Simulation summary

When the F–C complex (F_i–C_O) in quartz (SiO2) (P3221, No. 154) (charge 0, spin 1/2, about C1 symmetry, nucleus: O with 2 Si at 1.61 Å, 2.77 Å from the atom with the most spin) is calculated with r²SCAN on HSE06 geometries, the quadrupole coupling eQVzz/h of ¹⁷O is -4.58 MHz and the net spin on the atom (in its Voronoi cell) is 0.019 electrons.
We ran HSE06 on Fe at an interstitial site (Fe_i) in beta-SiC (neutral, 2 unpaired electrons) (remark: from a small supercell, whose images affect the defect strongly) and found that its distance from Fe to Si (the 4th to 6th nearest Si) is 2.32 Å and its stretching force constant between Fe and Si (the 4th to 6th nearest Si) is 3.5 eV/Å².